Simulation summary

dicalcium silicate (Ca2SiO4) (P21/m) by PBEsol → polycrystalline transverse sound velocity 3.599 km/s, Debye temperature from elastic wave velocities 511.3 K
W3Ru (Pm-3n) by r2SCAN → volume per atom 15.5 Å³/atom
ordered Mg0.5Zn0.5Se (P3m1) by WC → electron band mass 0.13 m_0
Mg4ZrSnO8 (P2/m) by r2SCAN → electron band mass 0.47 m_0
CsBaF3 (R3c) by PET-MAD-S 1.6 (machine-learned potential) (remark: without LO-TO splitting) → highest-frequency Γ mode without LO–TO splitting 373 cm⁻¹
SrMgAl2 (R3m) by HSE06 → average DOS within approximately ±0.2 eV of the Fermi level 0.523 states/eV per atom, mean magnitude of the group velocity on the Fermi surface 5.542 10⁵ m/s
Mg3Ni2Pd4Sb3 (Imm2) by PBEsol → formation energy per atom -0.47 eV atom⁻¹
PdCuSbO (P4/nmm) by HSE06 → C33 43.70 GPa, C44 0.70 GPa, Poisson's ratio from the Hill-averaged bulk and shear moduli 0.442
TaTiMo2 (C2/m) by r2SCAN → calculated density 10.72 g/cc, average nearest-neighbor distance 2.710 Å, lattice parameter a 5.657 Å, cell length b 8.757 Å, lattice parameter c 2.820 Å, β (conventional cell) 111.1 degrees
CuAuSb4 (Fdd2) by MS-B86bl → theoretical Eg 0.00 eV
Mg3Hg3Se5Te (P3m1) by PET-OMAD-S (machine-learned potential) → compression modulus 45 GPa
ScNi4Zn (F-43m) by r2SCAN → λep 0.196, 300 K electron mean free path 8.351 nm